## orthorhombic OSeTlY in Pmm2, +1.6% (010) biaxial strain, out-of-plane dimension fixed
PET-MAD-S 1.6 (machine-learned potential) results
remark: doubtful: it relaxed to a cell whose proportions differ from the given one's by over 8%
ΔE vs. the undeformed cell: 4.160 meV atom⁻¹
average in-plane stress (σxx + σyy)/2 (tensile > 0): 1.333 GPa

## GeGa2Te4 in I-4m2
LDA results
min. optical phonon freq. at Γ (imag. as negative): -43.09 cm⁻¹

## cubic GaInNb6 in Pm-3
MACE-MPA-0 (machine-learned potential) results
formation energy per atom: -0.1 eV atom⁻¹

## monoclinic Mn2O10P3 in P2_1/m
PBE+U results
formation energy per atom: -2.5 eV atom⁻¹

## orthorhombic AuCoMn2O4 in Pmmm
LDA results
total magnetic moment per atom: 1.1 Bohr magnetons per atom

## Mn2Ir4HgGe in R-3m, +3% biaxial strain in the (0001) plane
r2SCAN results
mean density of states in a window of roughly ±0.2 eV centred on EF: 0.509 states/eV per atom
spin polarization near the Fermi level: 66.18 %
largest on-site spin moment: 3.812 μ_B
ΔE vs. the undeformed cell: 31.14 meV atom⁻¹
average in-plane stress (σxx + σyy)/2 (tensile > 0): 10.78 GPa

## orthorhombic hafnium silicate in Cmmm
PBEsol results
incompressibility: 259 GPa

## trigonal PbSSeZn in P3m1
HSE06@PBE results
calculated minimum direct band gap: 2.276 eV

## Hf2Zr3TaN6 in P3m1, -3% biaxial strain in the (0001) plane
SevenNet-l3i5 (machine-learned potential) results
ΔE vs. the undeformed cell: 35.83 meV atom⁻¹
average in-plane stress (σxx + σyy)/2 (tensile > 0): -17.10 GPa

## YCrO3 in Pnma, spins ferromagnetic
PBE+U results
calculated band gap Eg: 3.5 eV

## rhombohedral Ge5Si4Sn in R3m, (10-10) plane strained biaxially by -1%
PET-OMat-S (machine-learned potential) results
ΔE vs. the undeformed cell: 2.160 meV atom⁻¹
average in-plane stress (σxx + σyy)/2 (tensile > 0): -1.501 GPa

## rutile SnO2 in P42/mnm
PBE results
conduction-band effective mass: 0.17 m_e
expt.: electron mass = 0.3 m_e (density-of-states)